Simulation summary

[phonons alone in PBEsol, at 300 K] NbGa₂Al in #119: electron MFP at 300 K = 34.4 nm
[phonons alone in r2SCAN, at 300 K] La₂LuSn in #123: electron MFP at 300 K = 2.3 nm
[phonons alone in PBEsol, at 300 K] YIr2Ge2 in I4/mmm: electron MFP at 300 K = 7.3 nm
[phonons alone in PBEsol, at 300 K] KPd₃HgS₂ in #166: electron MFP at 300 K = 26.4 nm